DFT results

O_i in the Mo(110)-electrode/amorphous Al₂O₃/Mo(110)-electrode stack with 6.2 nm⁻² of excess O, 3.5 Å from the electrode's outermost atomic layer at interface 1, in the amorphous Al₂O₃, 8.9×10¹³ cm⁻²
functional: LAK
remark: one site in one model; the defect moves or rebonds away from this site
Bader charge transfer from defect to electrode, in electrons gained by the electrode: -1.03
atoms-in-molecules (AIM) net charge on the oxygen atom: -1.72 e

low-density amorphous structure of InGaZnO₄ at 4.75 grams per cubic centimetre, O atom (bonded to 3 In; to 4 In without the defect; 3.60 Å from the defect) at an O vacancy (charge 0; the missing O was bonded to 1 In, 1 Ga and 1 Zn; nearest metals In at 1.5 Å, Zn at 1.7 Å, Ga at 2.7 Å, Zn at 2.9 Å and Zn at 3.5 Å)
functional: r²SCAN
remark: such values missed their lab check; a learned potential made the glass; includes a lasting rearrangement of the glass
¹⁷O quadrupole coupling constant (C_Q): 2.05 MHz
asymmetry parameter of the nuclear quadrupole interaction: 0.57

reaction TaCp(CO)4* → Ta(cyclo[CCHCHCHCH])(CO)4* + H* on Si-terminated TaSi2(10-12)
functional: harmonic transition-state theory on rev-vdW-DF2
remark: this method missed its lab check on barriers; the surface itself rearranges
log10 of the forward rate constant in s⁻¹ at 200 °C: 4.6
log10 of the forward rate constant in s⁻¹ at 300 °C: 6.2
log10 of the forward rate constant in s⁻¹ at 400 °C: 7.2
common logarithm of the rate constant of the back reaction in s⁻¹ per site, at 300 °C and unit coverages: 1.8
log₁₀ of the surface reaction probability per collision from the gas phase at 300 °C: -3.5

cubic diamond (C), complex formed by interstitial C and N at a substitutional site, energetically preferred configuration in each charge state
functional: HSE
ε(1+/0) − Ev: 0.71 eV
rate of change with pressure of ET − EV for the (+1/0) level: 0 meV/GPa
d(EC − ET)/dp, +1/0 level: 5 meV/GPa

amorphous In-Ga oxide (In:Ga = 3:1), In atom (bonded to 6 O; 3.64 Å from the defect) at interstitial H (charge +1; as a hydroxyl; nearest metals Ga at 2.5 Å, In at 2.7 Å, Ga at 2.9 Å, Ga at 3.2 Å and In at 3.2 Å)
functional: r²SCAN
remark: such values missed their lab check, which had only other elements; a learned potential made the glass
C_Q(¹¹⁵In): 122 MHz
asymmetry parameter of the nuclear quadrupole interaction: 0.76

Si vacancy with added 2 H near the interface of HfO2/SiO2 on Si0.75Ge0.25(001) strained to Si, 3.1 Å into the Si₀.₇₅Ge₀.₂₅ from interface 1, its upper (001) face against SiO₂
functional: HISS
remark: one site in one model; the same calculation in HSE06 missed its lab check
Et − Ev (0/-1), Si₀.₇₅Ge₀.₂₅: 0.88 eV

gas-phase dissociative attachment (e + GeH₂(NH₂)₂ → NH₂ + GeH₂(NH₂)⁻)
functional: r2SCAN-D4//ωB97X-D3(BJ)
remark: not checked against measurements
thermodynamic energy threshold E_thr at 0 K: 2.03 eV

HfO₂:Cd (3.12 cat%) in the monoclinic P21/c phase with compensating V_O on 1.56% of sites, cell and ions relaxed to zero stress, single Hf₃₁CdO₆₃ SQS cell
functional: r2SCAN+rVV10
remark: not checked against measurements
Hill-averaged bulk modulus: 193 GPa
VRH shear modulus: 99 GPa

Zn + Cs system (two neutral atoms in free space), state: lowest found, energy reference: free atoms
functional: scalar-relativistic ωB97M-V
remark: not checked against measurements
V(r = 1.3 Å): 53.08 eV
V(r = 1.4 Å): 36.93 eV
V(r = 1.5 Å): 26.06 eV
V(r = 1.6 Å): 18.64 eV
V(r = 1.8 Å): 10.01 eV
V(r = 2 Å): 5.717 eV

fifth intermediate in the aqueous cleavage of the Si-N bond of Si(NH2)2F-NH2 (a cluster model of silicon nitride) by HF with H3O⁺, 3 further explicit waters, etchant at 1 mol/L, its parts already together, associative path; at this point: adduct
functional: B3LYP-D4/C-PCM
internuclear distance of the scissile Si–N bond to the leaving group: 1.929 Å
new Si–O bond length: 1.723 Å
angle subtended at the central atom by the added group and the leaving group: 92 degrees

surface reaction CHCO_ads → CHC_ads + O_ads on single-crystal Ru(101̄5)
functional: RPBE//rev-vdW-DF2
activation energy (Ea) relative to the adsorbed reactant state: 0.77 eV

alpha-quartz SiO₂ [P3₂21, No. 154], complex formed by H at an interstitial site and a Mg-for-Si substitution, spin magnetic moments of 1 and 0 μB in charge states 0 and -1, respectively
functional: HSE
ε(0/1−) − Ev: 1.94 eV
Ec − ε(0/1−): 5.89 eV